DFT results

With rVV10, we obtain for CrBr2 in C2/m (at 6 GPa) (remark: not the ground state) a longest Br bond length in the first coordination shell of 2.534 Å and a volume change of -16.23 %.
With GGA-PBEsol, we obtain for Cs3Cl2Br in Immm, no. 71 (ε_[100] = -3.6%, uniaxial) a longest Br bond length in the first coordination shell of 3.559 Å and a ⟨ε_⊥⟩ of 1.274 %.
Calculations on orthorhombic CsPbBr3 in Pnma (+1.2% biaxial strain in the (001) plane) with GGA-PBEsol yield a longest Br bond length in the first coordination shell of 3.168 Å and a (001) out-of-plane strain of -1.014 %.
Calculations on NbCl2Br2 in Cm, no. 8 (at 6 GPa) with PBE+D3(BJ) yield a longest Br bond length in the first coordination shell of 2.621 Å and a volume change of -17.02 %.
With GGA-PBEsol, we obtain for Cs3BrI2 in C2/m, no. 12 (at 6 GPa) a longest Br bond length in the first coordination shell of 3.497 Å and a volume change of -21.10 %.
With r²SCAN, we obtain for Th2N2BrCl in P21/m (+3% biaxial strain in the (001) plane) a longest Br bond length in the first coordination shell of 4.218 Å and a (001) out-of-plane strain of -1.626 %.
With rev-vdW-DF2, we obtain for Sn2AsBr in Pmn21 (-2% biaxial strain in the (010) plane) a longest Br bond length in the first coordination shell of 2.916 Å and a (010) out-of-plane strain of 1.265 %.
With PBE+D3(BJ), we obtain for VBrCl in Cm, no. 8 (ε_[100] = +1%, uniaxial) a longest Br bond length in the first coordination shell of 2.594 Å and a ⟨ε_⊥⟩ of -0.218 %.
Calculations on Cs2ClBr in C2/m (+1.6% biaxial strain in the (001) plane) with GGA-PBE yield a longest Br bond length in the first coordination shell of 3.712 Å and a (001) out-of-plane strain of -1.263 %.
With GGA-PBE, we obtain for Ti2NBr in Pmm2 (+0.75% biaxial strain in the (001) plane) a longest Br bond length in the first coordination shell of 3.405 Å and a (001) out-of-plane strain of -0.423 %.
With r²SCAN, we obtain for CsRbPdIBr5 in Imm2, no. 44 a longest Br bond length in the first coordination shell of 2.530 Å.
Calculations on CaBrCl in P2/m (+1.2% biaxial strain in the (001) plane) with GGA-PBEsol yield a longest Br bond length in the first coordination shell of 2.886 Å and a (001) out-of-plane strain of -1.835 %.
With rev-vdW-DF2, we obtain for BiCrS2Br2 in Pmm2, no. 25 (ε_[010] = +1.2%, uniaxial) a longest Br bond length in the first coordination shell of 2.911 Å and a ⟨ε_⊥⟩ of -0.589 %.
Calculations on alpha-beryllium bromide (ε_[001] = +1.5%, uniaxial) with PBE+D3(BJ) yield a longest Br bond length in the first coordination shell of 2.193 Å and a ⟨ε_⊥⟩ of -0.296 %.
Calculations on MoTe4Br in P-1, no. 2 (at 4 GPa) with r2SCAN+D3(BJ) yield a longest Br bond length in the first coordination shell of 3.073 Å and a volume change of -11.16 %.